| Formula | System | Theory | Remark | Shortest Ru–Ru bond [angstrom] | Length of the longest ruthenium–ruthenium bond [angstrom] | Ru–S(ads) bond length [angstrom] |
|---|---|---|---|---|---|---|
| clean Ru(0001) surface | surface Ru atom (bonded to 9 Ru, and to S of the adsorbate; level with the adsorbate-free surface's top heavy atom) beside reacted PhSH (split into C6H5S (on Ru) and H (on Ru)), coverage 0.99 per nm² | r²SCAN+rVV10 | other products may be lower | 2.59 | 2.75 | 2.38 |